{"compound": "Cr adatom on Au(100)", "method": "DFT-PBEsol", "remark": "the same calculation in r2SCAN+rVV10 missed its lab check on barriers", "hopping barrier along the easiest diffusion direction [eV]": 0.795, "exchange diffusion barrier with a surface atom [eV]": 0.324}
{"compound": "Pd adatom on single-layer 1T-PtS2", "method": "rev-vdW-DF2", "remark": "the same calculation in r2SCAN+rVV10 missed its lab check on barriers", "hopping barrier along the easiest diffusion direction [eV]": 0.066}
{"compound": "a single Ni adatom on Si(111), with one F on each top Si atom", "method": "r2SCAN+rVV10", "remark": "this method missed its lab check on barriers; it lies within the top layers, so is no ordinary adatom; the saddle lies beneath the surface; an idealized termination", "hopping barrier along the easiest diffusion direction [eV]": 0.240}
{"compound": "lone bismuth adatom on monolayer WS2", "method": "DFT-PBEsol", "remark": "the same calculation in r2SCAN+rVV10 missed its lab check on barriers; a closer site of lower spin may have been missed", "hopping barrier along the easiest diffusion direction [eV]": 0.036}
{"compound": "lone Rh adatom on Rh(111) precovered with 0.25 ML of N", "method": "RPBE", "remark": "not checked against measurements; the added element's arrangement is assumed", "hopping barrier along the easiest diffusion direction [eV]": 0.727}
{"compound": "one Ru atom coadsorbed with 0.25 monolayer of C on Pt(111)", "method": "RPBE", "remark": "not checked against measurements; the added element's arrangement is assumed", "hopping barrier along the easiest diffusion direction [eV]": 1.108}
{"compound": "a single Al adatom on Mo(110) under 1.5% of biaxial compression", "method": "RPBE", "remark": "not checked against measurements", "hopping barrier along the easiest diffusion direction [eV]": 0.440}
{"compound": "a single Cr adatom on Ta(100)", "method": "RPBE", "remark": "the same calculation in r2SCAN+rVV10 missed its lab check on barriers; functionals disagree on its spin", "hopping barrier along the easiest diffusion direction [eV]": 0.968}